[LDA] MgSn3O4 (I4mm), neutral Vac_O, cell size N_atoms = 32 (remark: doubtful): computed largest energy gap near the Fermi level = 0.504 eV
[PBEsol] HfSSe, ultrathin sheet: ionization potential (IP) = 5.63 eV
[PET-OMat-S+D3(BJ) (machine-learned potential)] Ga2SbBi (I-42d): cell volume per atom = 30.5 Å³ per atom
[PBE] indium monoantimonide-I: cell length a = 6.637 Å, ρ = 5.375 g/cc, average nearest-neighbour interatomic distance = 2.874 Å, average nearest-neighbor distance around Sb (CN = 4) = 2.874 Å; vs lab value: a = 6.479 Å (298 K), density = 5.75 g/cm³ (zincblende, single crystal)
[PBE+D3(BJ)] ordered GaP0.5Sb0.5 (P3m1), Sn_Sb, 1 in every 9 substituted: density of states within about 0.4 eV of the Fermi energy = 0.096 states/eV per atom
[PBE] ordered Sn0.5Ge0.5(10-10) surface (P63/mmc), 10.1 Å slab: density of states within about 0.2 eV of the Fermi energy = 0.429 states/eV per atom
[PBEsol] Ta2NbC3 (I4/mmm): cell length a = 3.141 Å, lattice parameter c = 13.36 Å
[MACE-MPA-0 (machine-learned potential)] ordered In0.75Ga0.25Se, ultrathin sheet: ΔEf = -0.54 eV/atom
[PBEsol] GaAlNP (Cm): Voigt–Reuss–Hill shear modulus = 62.85 GPa, Young's modulus (Voigt–Reuss–Hill average) = 160.2 GPa
[PBEsol] IrPt4 (I4/m), (001) surface, 5.9 Å film (remark: doubtful: it includes the strain energy of another functional's geometry): surface formation energy = 2.44 J/m2
[PET-OMat-S (machine-learned potential)] Ta2WMoSi8 (Cmm2): cell volume per atom = 14.2 Å³ per atom
[r2SCAN] ordered In0.5Al0.5N(11-20) surface (P3m1), 6.7 Å slab: electron affinity (EA) = 4.15 eV